[PBEsol on HSE06 geometries] 4H-SiC, pair made of Si-site Sc and an interstitial O atom (Sc_Si–O_i), 4H polytype, charge 0, spin 1/2, on the quasi-cubic site of Si, about Cs symmetry, nucleus: Si with 4 C at 1.84 to 1.93 Å, 4.8 Å from the atom with the most spin: site spin magnetisation (Voronoi-cell integration) = 0.011 electrons
[r²SCAN] amorphous indium gallium zinc oxide with an atomic ratio of In:Ga:Zn = 1:2:1, O atom (bonded to 1 In and 2 Ga; 3.01 Å from the defect) at an O vacancy holding one H (charge +1; as H on metal; the missing O was bonded to 2 Ga and 1 Zn; nearest metals Ga at 1.6 Å, Zn at 2.6 Å, Ga at 2.7 Å, Ga at 2.9 Å and Ga at 3.1 Å) (remark: not checked against measurements; a learned potential made the glass; without the cell's charged background, about 0.2 eV higher per unit of positive charge; with the core hole its sign may differ): initial-state O 1s core-level shift (CLS) from the mean O binding energy in the defect-free film = 0.08 eV, initial-state contribution to the O 1s binding energy shift, referenced to the same atom with no defect present = 0.30 eV
[harmonic transition-state theory on r2SCAN+rVV10//rev-vdW-DF2] reaction Si3H8* → SiH3SiH2* + SiH3* on Si-terminated tetragonal MoSi2(112) precovered with 5.6 I per nm², in-plane cell area 1.24 nm² (remark: the same calculation in rev-vdW-DF2 missed its lab check on clean surfaces' barriers; the surface itself rearranges; the barrier may be far too high, as the path may not begin at the reactant's lowest pose; the layer rearranges into a higher form than its reference, and a lower one may exist; the search may have missed a lower arrangement of the layer; only an estimate, as no saddle converged): log10(kf/s⁻¹) at 200 °C = -17.8, log10(kf/s⁻¹) at 300 °C = -12.9, log10(kf/s⁻¹) at 400 °C = -9.4
[HSE] zinc blende GaAs (F-43m), interstitial Ir atom (Ir_i), charge +2, spin 1/2, about Cs symmetry, nucleus: Ir with 4 As at 2.42 to 2.46 Å and 1 Ga at 2.43 Å, part of the defect and with the most spin (remark: transition-metal guests' couplings missed their lab check; the orbital term is left out, and may be large; the isotropic part lacks core polarization; in a test radical the isotropic part was over 25% off the all-electron value): anisotropic ¹⁹³Ir hyperfine constant b (A∥ = a + 2b) = 18.5 MHz
[binary-encounter-Bethe (BEB) theory on G0W0 levels//ωB97X-D3(BJ)] gaseous Ta(NMe2)3, name: tris(dimethylamido)tantalum (remark: not checked against measurements): total cross section for ionization by electron impact at 8 eV = 2.39 Å², total cross section for ionization by electron impact at 10 eV = 4.21 Å², total cross section for ionization by electron impact at 12 eV = 6.10 Å², total cross section for ionization by electron impact at 15 eV = 9.45 Å², total cross section for ionization by electron impact at 20 eV = 16.4 Å², total cross section for ionization by electron impact at 30 eV = 26.0 Å²
[LAK on r2SCAN geometries] amorphous indium gallium zinc oxide with an atomic ratio of In:Ga:Zn = 3:2:1, H atom (neighbours Ga at 1.62 Å (which has 4 O), In at 2.19 Å (5 O); nearest O at 2.51 and 2.52 Å) at an O vacancy holding one H (charge -1; as H on metal; the missing O was bonded to 2 In and 1 Ga; nearest metals Ga at 1.9 Å, In at 2.3 Å, In at 2.3 Å, In at 3.3 Å and In at 3.5 Å) (remark: such values missed their lab check, which had only other elements; a learned potential made the glass; it may ionize in a larger cell; metals trap two of the electrons, and in HSE06 such forms are almost never as stable as charge +1): C_Q(²H) = 0.056 MHz, η (EFG) = 0.58
[r2SCAN+rVV10] bare Mo(110), band of the rock of CH3 bonded to C (mixed with the twist of CH2 bonded to C and Zn; the highest in wavenumber of 5 such; one mode per cell) at the reacting site after the step ZnEt2 → ZnEt* + Et*, 1.1 nm² cell (remark: the product may have lower forms): relative contribution of the named vibration to the band = 46 %
[LAK on r2SCAN geometries] low-density amorphous InGaZnO4 (4.75 g/cm³), O atom (bonded to 1 In, 2 Ga and 1 Zn; to 1 In and 2 Ga without the defect; 2.68 Å from the defect) at an O vacancy (charge +2; the missing O was bonded to 2 Ga and 2 Zn; nearest metals Ga at 1.7 Å, Zn at 2.1 Å, Ga at 2.5 Å, Zn at 2.7 Å and Ga at 3.1 Å) (remark: such values missed their lab check; a learned potential made the glass; includes a lasting rearrangement of the glass): ¹⁷O quadrupole coupling C_Q (eQV_zz/h) = 4.69 MHz
[r2SCAN+rVV10] tetragonal (P42/nmc) Hf0.5Zr0.5O2 with Sc on 3.12% of the cation sites and F on 1.56% of the anion sites, stress-free, one quasi-random Zr16Hf15ScO63F cell: effective coordination number of Sc = 6.1, mean Sc bond length = 2.126 Å, effective coordination number of Hf = 6.6, mean Hf bond length = 2.140 Å, effective coordination number of Zr = 6.7, mean Zr bond length = 2.154 Å
[r2SCAN+rVV10] free-standing α-PbO2-type (Pbcn) TiO2(110) slab with 4 cation layers, reference cell for hkl: 4.5 × 5.5 × 4.9 Å, adsorbate loading per face: 2 HF per 35 Å² (remark: not checked against measurements): surface stress σs parallel to the 4.88 Å side of the cell (+ tensile, − compressive) = -0.19 N/m, in-plane surface stress normal to the 4.88 Å lattice vector (positive = tensile) = -0.17 N/m, shear surface stress along the 4.88 Å cell edge (absolute value) = 0.00 N/m
[r2SCAN-D4//ωB97X-D3(BJ)] gas-phase reaction Ta(NH2)2Br3 + NH3 → Ta(NH2)3Br2 + HBr (remark: the same calculation in ωB97M-V missed its lab check on transition metals' reaction enthalpies): ΔH of reaction at 298 K = 53.9 kJ/mol
[GGA-PBEsol] ferrite (Fe), substitutional Nb (Nb_Fe) (remark: the same calculation in RPBE missed its lab check): defect relaxation volume = 7.3 Å^3, rate of change of formation energy with (110) in-plane biaxial tensile strain = -127 meV/%, formation energy change per unit tensile strain under [100] uniaxial stress = -31 meV/%
[r²SCAN] amorphous Ga2O3, Ga atom (bonded to 5 O; 3.81 Å from the defect) at an O vacancy (charge 0; the missing O was bonded to 3 Ga; nearest metals Ga at 1.6 Å, Ga at 1.7 Å, Ga at 1.8 Å, Ga at 3.2 Å and Ga at 3.4 Å) (remark: such values missed their lab check; a learned potential made the glass): NQCC C_Q for Ga-71 = -17.0 MHz, η (EFG) = 0.32
[DD-PBE0 on HSE06 geometries] hexagonal GaN, pair made of Ga-site Fe and N-site P (Fe_Ga–P_N), charge +1, spin 2, about C3v symmetry, nucleus: Ga with 3 N at 1.92 to 1.93 Å and 1 P at 2.26 Å, 3.71 Å from the atom with the most spin, mean of 3 alike (remark: may be spin-contaminated): e²qQ/h for ⁶⁹Ga = 19.1 MHz, site spin magnetisation (Voronoi-cell integration) = 0.011 electrons
[LAK on r2SCAN geometries] amorphous In-Zn oxide (In:Zn = 1:2), In atom (with a share of the trapped electrons; neighbours O at 2.16, 2.21, 2.24 and 2.25 Å; nearest metal Zn at 2.88 Å; 3.12 Å from the defect) at interstitial H (charge -1; as a hydroxyl; nearest metals Zn at 2.4 Å, Zn at 2.4 Å, In at 2.6 Å, In at 2.7 Å and Zn at 2.7 Å) (remark: such values missed their lab check, which had only other elements; a learned potential made the glass; it may ionize in a larger cell; metals trap two of the electrons, and in HSE06 such forms are almost never as stable as charge +1; includes a lasting rearrangement of the glass; the sign means little, as η is near 1): ¹¹⁵In nuclear quadrupole coupling constant (C_Q) = 253 MHz, η (EFG) = 0.91
[r2SCAN+rVV10] free-standing 2H-phase WS2 monolayer with one S atom replaced by CF (remark: a lower bound, as the guest's own compounds aren't counted; not checked against measurements): neutral formation energy, W-rich, with C from graphite and F from F2 gas = -0.65 eV, neutral formation energy, S-rich, with C from graphite and F from F2 gas = 0.62 eV
[harmonic transition-state theory on RPBE//rev-vdW-DF2] reaction Ru(chd)(CO)3* → Ru(chd)(CO)2* + CO* on Ru(10-15) precovered with 1.2 chd per nm², 1.69 nm² cell, chd: 1,3-cyclohexadiene (remark: an adsorbed state may be short-lived; may be too fast, as any rise to the separated fragments isn't counted): log10(kf/s⁻¹) at 200 °C = 7.1, log10(kf/s⁻¹) at 300 °C = 7.9, log10(kf/s⁻¹) at 400 °C = 8.5
[TASK on r2SCAN geometries] P6_3mc ZnO with a substitutional Mo_Zn concentration of 5.9×10²⁰ cm⁻³ (1.39% of Zn sites), periodic impurity array (q = 0), undoped r2SCAN latt. params., site sym. 3m, w/o SOC (remark: not checked against measurements; one dopant per cell can't show mixed charge states): number of free electrons per dopant atom = 2
[rev-vdW-DF2] CHC* → C2* + H* on η2-CuAl(001) (Al/Cu-terminated, axis convention b < c < a) (remark: this method missed its lab check): ETS − EIS, with the adsorbed reactant as initial state = 0.88 eV
[harmonic transition-state theory on r2SCAN+rVV10//rev-vdW-DF2] CHC(C)O* fragmentation step giving CCO* + CH* on a RuAl(110) slab with an Al/Ru mixed termination (remark: the same calculation in rev-vdW-DF2 missed its lab check on barriers; the slab's lower magnetic state isn't used): log10(kf/s⁻¹) at 200 °C = 11.9, log10(kf/s⁻¹) at 300 °C = 12.1, log10(kf/s⁻¹) at 400 °C = 12.3, log10 of the reverse rate constant in s⁻¹ at 300 °C, per site at unit coverages = 3.7
[r²SCAN] ZrSiO4 (I4_1/amd), Zr-site Ru (Ru_Zr) (remark: this charge state isn't settled): shortest Ru–O bond length, q = -2 = 2.11 Å, magnitude of the Ru displacement from its lattice site for defect charge -2 = 0.48 Å
[rev-vdW-DF2 on r2SCAN+rVV10 geometries] amorphous phosphosilicate with a 1:8 phosphorus-to-silicon atom ratio (represented by Si32P4O74), reaction P-O + H2S → P-SH + H-O of one molecule with one P-O bond, at a representative 1.55 Å P–O bond, attacked P coordinated by 4 O, leaving O by 1 P and 1 Si, P–O–Si angle 152° (remark: not checked against measurements; the glass is a bond-switching model): E(pre-reaction complex) − E(empty glass) − E(free molecule) = 0.12 eV
[HSE] α-Al2O3 (R-3c), pair made of O-site N and an interstitial Cu atom (N_O–Cu_i), q = +2, S = 1, approximate C1 symmetry: net unpaired spin on all aluminum atoms combined = 0.01 electrons, net unpaired spin on all copper atoms combined = 0.90 electrons, net unpaired spin on all nitrogen atoms combined = 0.43 electrons, net unpaired spin on all oxygen atoms combined = 0.65 electrons
[LAK on r2SCAN geometries] amorphous ternary oxide containing gallium and zinc in a mole ratio of 1 to 2, O atom (bonded to 1 Ga and 2 Zn; 3.88 Å from the defect) at an O vacancy holding one H (charge +1; as H on metal; the missing O was bonded to 1 Ga and 3 Zn; nearest metals Ga at 1.8 Å, Zn at 2.3 Å, Zn at 2.4 Å, Zn at 2.5 Å and Zn at 3.6 Å) (remark: such values missed their lab check; a learned potential made the glass): ¹⁷O quadrupole coupling C_Q (eQV_zz/h) = 5.03 MHz
[LAK on r2SCAN geometries] amorphous indium gallium zinc oxide with an atomic ratio of In:Ga:Zn = 4:2:3, O atom (bonded to 2 In and 1 Zn; 2.08 Å from the defect) at interstitial H (charge +1; as a hydroxyl; nearest metals In at 2.6 Å, In at 2.7 Å, In at 2.8 Å, In at 2.9 Å and Ga at 3.1 Å) (remark: such values missed their lab check; a learned potential made the glass): ¹⁷O quadrupole coupling C_Q (eQV_zz/h) = 4.12 MHz
[optB88-vdW//rev-vdW-DF2] the reaction CHCHCCHCCH* → CHCCHCCH* + CH* on Ir(100) (remark: the same calculation in rev-vdW-DF2 missed its lab check): ETS − EIS, with the adsorbed reactant as initial state = 1.11 eV
[binary-encounter-Bethe (BEB) theory on G0W0 levels//ωB97X-D3(BJ)] gaseous ZrF2(NH2), name: amidodifluorozirconium (remark: not checked against measurements): total cross section for ionization by electron impact at 50 eV = 8.82 Å², total cross section for ionization by electron impact at 70 eV = 9.67 Å², total cross section for ionization by electron impact at 100 eV = 9.78 Å², total cross section for ionization by electron impact at 200 eV = 8.30 Å², total cross section for ionization by electron impact at 500 eV = 5.17 Å², total cross section for ionization by electron impact at 1000 eV = 3.22 Å²
[RPBE at r2SCAN's lattice] monoclinic ZrO2, pair made of O-site N and Zr-site Si (N_O–Si_Zr), charge -1, at a 4-fold site of O, C1 symmetry, local vibrational mode: the highest of 3, mainly a stretch of O-Si (remark: its lab check passed, but had no case like this): harmonic wavenumber = 839 cm^-1
[G0W0@ωB97X-D3(BJ)//ωB97X-D3(BJ)] gaseous AsMe2(SiMe3), name: dimethyl(trimethylsilyl)arsine (remark: not checked against measurements): ionization energy of occupied level 12, counted from the highest, degenerate levels grouped = 22.0 eV, ionization energy of occupied level 13, counted from the highest, degenerate levels grouped = 22.8 eV, ionization energy of occupied level 14, counted from the highest, degenerate levels grouped = 23.2 eV
[r²SCAN] Re_i in amorphous W36Si14N50, relaxed from the largest voids, site-averaged (remark: a learned potential made the glass): q_Bader(Re) at the energy minimum = 0.65 e, V_Bader(Re) at the energy minimum = 16.5 Å^3, atomic magnetic moment of Re at a local energy minimum = 0 μB, relaxed NN distance around Re = 2.00 Å
[r2SCAN-D4//ωB97X-D3(BJ)] the gas-phase abstraction Rh(acac)(cod) + CH3 → Rh(CH3C(O)CHC(CH2)O)(cod) + CH4, acac: acetylacetonate, cod: 1,5-cyclooctadiene (remark: the same calculation in ωB97M-V missed its lab check on activation energies): H(TS) − H(separated reactants) at 298 K on the doublet (S = 1/2) surface = 21.8 kJ/mol
[LC-ωPBE-D3(BJ)/SMD//B3LYP-D4] cleavage of the Sn-O bond of a Sn(OH)3-OIn(OH)2(H2O) model cluster (oxide of In, Ga, Zn or Sn, e.g. IGZO, ITO) by H3PO4 in water, 3 additional explicit water molecules, 1 M etchant, pathway in which the metal first binds the incoming group (remark: this method missed its lab check; the metal has fewer neighbors than in many solids, so may react far more easily than its film; the metal may hold too few waters; ωB97M-V's barriers on metals are below measured ones; forms with a further bridge, which can be much lower, were left out): free energy of activation ΔG_act (25 °C, max. rise from reactants or any prior minimum, even off-path) = 62.5 kJ/mol, log10 of the Eyring rate constant per bond (s⁻¹) at 25 °C and 1 M etchant = 1.9